With HSE06@PBE, we obtain for a sheet of W2S3Se (+3% uniaxial strain along a shortest lattice vector) (remark: doubtful) an E<sub>vac</sub> − E<sub>CBM</sub> of 3.22 eV.
With HSE06@PBE, we obtain for an isolated sheet of MoSeTe (biaxially strained in plane by +2.4%) an E<sub>vac</sub> − E<sub>CBM</sub> of 3.80 eV.
Calculations on a sheet of In2SbAsSe3Te3 with DFT-PBE yield an E<sub>vac</sub> − E<sub>CBM</sub> of 4.91 eV.
With DFT-PBEsol, we obtain for an isolated sheet of YBiTa<sub>2</sub>O<sub>4</sub>S<sub>4</sub> (remark: doubtful) an E<sub>vac</sub> − E<sub>CBM</sub> of 3.26 eV.